Calculations on CaIn2La5 (I4/mmm, no. 139) with GGA-PBEsol yield a net spin moment of 0.00 Bohr magnetons per atom.
With r²SCAN, we obtain for ReYZr2 (Fm-3m, no. 225) a net spin moment of 0.00 Bohr magnetons per atom.
Calculations on orthorhombic perovskite CdO3Sn with HSE yield a net spin moment of 0.00 Bohr magnetons per atom.
With r²SCAN, we obtain for HfRuTe (F-43m) a net spin moment of 0.00 Bohr magnetons per atom.
Calculations on ordered Mg0.75Zn0.25 (I4/mmm, no. 139) with r²SCAN yield a net spin moment of 0.00 Bohr magnetons per atom.
Calculations on BaBi2Pd (P4/nmm, no. 129) with r2SCAN+rVV10 yield a net spin moment of 0.00 Bohr magnetons per atom.
Calculations on ClRhTe (C2/m, no. 12) with r2SCAN+rVV10 yield a net spin moment of 0.00 Bohr magnetons per atom.
With r²SCAN, we obtain for Ge2YZn2 (P-3m1, no. 164) a net spin moment of 0.00 Bohr magnetons per atom.
Calculations on AgAuWSe4 (I222) with r2SCAN+rVV10 yield a net spin moment of 0.00 Bohr magnetons per atom.
With r²SCAN, we obtain for Cu2Yb (Imma, no. 74) a net spin moment of 0.00 Bohr magnetons per atom.
With r2SCAN+rVV10, we obtain for As5Nd4Te3 (Pm, no. 6) (remark: 4f moments left out) a net spin moment of 0.00 Bohr magnetons per atom.
Calculations on CClNPbS (Pnma, no. 62) with r²SCAN yield a net spin moment of 0.00 Bohr magnetons per atom.
Calculations on PtRb3Sb (Cmcm, no. 63) with r2SCAN+rVV10 yield a net spin moment of 0.00 Bohr magnetons per atom.
With r²SCAN, we obtain for AlGdRu (Cmcm, no. 63) a net spin moment of 2.25 Bohr magnetons per atom.
Calculations on ordered In1.5Al0.5Se3 (Cm, no. 8) with r2SCAN+rVV10 yield a net spin moment of 0.00 Bohr magnetons per atom.
Calculations on O8Pb2Ti3 (C2/m, no. 12) with r2SCAN+rVV10 yield a net spin moment of 0.00 Bohr magnetons per atom.
With r2SCAN+D4, we obtain for LuSCl (Pbcn) a net spin moment of 0.00 Bohr magnetons per atom.
With r2SCAN+rVV10, we obtain for TaP2 (C2/m) a net spin moment of 0.00 Bohr magnetons per atom.
With r2SCAN+rVV10, we obtain for Na2SrSbH (Pmma) a net spin moment of 0.00 Bohr magnetons per atom.
Calculations on Ge12Pt4Yb (Im-3, no. 204) with r²SCAN yield a net spin moment of 0.00 Bohr magnetons per atom.
Calculations on ILaO4 (Cc, no. 9) with r2SCAN+D4 yield a net spin moment of 0.00 Bohr magnetons per atom.
Calculations on In4N2Sr5 (Immm, no. 71) with r2SCAN+rVV10 yield a net spin moment of 0.00 Bohr magnetons per atom.
Calculations on CsPS2F2 (Amm2) with r2SCAN+rVV10 yield a net spin moment of 0.00 Bohr magnetons per atom.
With r²SCAN, we obtain for CRh3Y (Pm-3m, no. 221) a net spin moment of 0.00 Bohr magnetons per atom.
With r²SCAN, we obtain for Be8P6Sc3Si2 (P-3m1, no. 164) a net spin moment of 0.00 Bohr magnetons per atom.
Calculations on NaPt2Zn3 (P6/mmm) with GGA-PBE yield a net spin moment of 0.00 Bohr magnetons per atom.
With r²SCAN, we obtain for LaOSbZn (P4/nmm, no. 129) a net spin moment of 0.00 Bohr magnetons per atom.
With r2SCAN+rVV10, we obtain for Cl3La3Zn (Pm-3m, no. 221) a net spin moment of 0.00 Bohr magnetons per atom.
Calculations on A15 Nb3Te with r2SCAN+rVV10 yield a net spin moment of 0.00 Bohr magnetons per atom.
Calculations on AsSi7 (P-43m, no. 215) with r²SCAN yield a net spin moment of 0.00 Bohr magnetons per atom.
Calculations on LiCo2AlO4 (Pmn21) with r2SCAN+U yield a net spin moment of 0.00 Bohr magnetons per atom.
With r²SCAN, we obtain for Pt4Sc5Si6 (Immm, no. 71) a net spin moment of 0.00 Bohr magnetons per atom.